Q: What does r2SCAN+rVV10 give for SrAgVTe₃ (No. 11)?
A: The calculated band gap is 0.00 eV.